Calculations on PdNi (R-3m) with WC yield a D(E) averaged from about 0.2 eV below to about 0.2 eV above E_F of 1.523 states/eV per atom, a mean magnitude of the group velocity on the Fermi surface of 3.055 10⁵ m/s, a spin polarization near E_F of -76.42 % and a maximum spin magnetic moment on a single atom of 0.840 μB.
With PBEsol, we obtain for Cu2FeTiSe4 (I-42m) a net spin moment of 0.00 μB per atom.
With HSE06@PBE, we obtain for RbGaF4 (I-4m2) (in the CsGaF4 lattice) a calculated E_gap of 7.56 eV.
With HSE06@PBE, we obtain for cubic CdO2 a calculated E_gap of 3.05 eV.
Calculations on GaAlCO (P3m1) (+2.4% [0001] uniaxial strain) with PBEsol yield a lowest q = 0 optical phonon frequency ν_opt (minus sign if imaginary) of 150.3 1/cm.
With HSE06@PBE, we obtain for HfZrO4 (P-4m2) (+3% uniaxial strain along [110]) a calculated E_gap of 5.98 eV.
With PBE, we obtain for ordered Hf0.75Ti0.25O2 (P4/mmm) a unit-cell parameter a of 3.550 Å, a c of 10.04 Å, a density of 9.337 g/cm³ and an average nearest-neighbor distance of 2.167 Å.
With PBE, we obtain for SbNi2AlO6 (R3) (+2% biaxial strain in the (0001) plane, other dimensions held) a maximum spin magnetic moment on a single atom of 1.486 μB, a ΔE vs. the undeformed cell of 10.45 meV per atom and an avg. in-plane stress (+ = tension) of 8.202 GPa.
Calculations on NbMoIr3Co3 (Pm) with PBE yield a D(E) averaged from about 0.2 eV below to about 0.2 eV above E_F of 0.721 states/eV per atom, a spin polarization near E_F of 13.15 % and a maximum spin magnetic moment on a single atom of 0.662 μB.
With PBEsol, we obtain for Sc2AlN3 (C2/m) an orientationally averaged effective hole mass (harmonic average) of 0.303 m_e.
With PBEsol, we obtain for NbN (P6_3mc) a D(E) averaged from about 0.2 eV below to about 0.2 eV above E_F of 0.290 states/eV per atom and a mean magnitude of the group velocity on the Fermi surface of 3.307 10⁵ m/s.
Calculations on ordered AlP0.5Sb0.5 (P-4m2) (+1.2% [100] uniaxial strain) with PBE+D3 yield a calculated E_g (direct) of 0.544 eV.
Calculations on α-B (ε_biax = -0.8% in the (10-10) plane) with PBEsol yield a c of 12.40 Å, a density of 2.541 g/cm³, an average nearest-neighbor distance of 1.713 Å, a min. B–1NN distance of 1.655 Å, a longest B bond length in the first coordination shell of 1.992 Å and a lattice strain Δd/d_0 of the (10-10) planes of 0.271 %. Experimentally, unstrained B (phase not stated) has a density of 2.34 g/cm³ (298 K). Experimentally, unstrained B (α-rhombohedral, R-3m) has a = 4.908, c = 12.567 Å (hexagonal axes).
With PBEsol, we obtain for In2CuSn (Fm-3m) (remark: doubtful) a D(E) averaged from about 0.2 eV below to about 0.2 eV above E_F of 0.545 states/eV per atom and a mean magnitude of the group velocity on the Fermi surface of 8.017 10⁵ m/s.
With MS2, we obtain for CuBiOCl2 (Cmcm) (remark: doubtful: the gap is so narrow that the bands may be inverted) an orientationally averaged effective hole mass (harmonic average) of 2.258 m_e.
With PBE, we obtain for Na12Au2CuAgO8 (Amm2) (ε_biax = -3% in the (001) plane) a unit-cell parameter a of 4.488 Å, a cell length b of 13.30 Å, a c of 14.05 Å, a density of 3.837 g/cm³, an average nearest-neighbor distance of 2.113 Å and a min. O–1NN distance of 1.800 Å.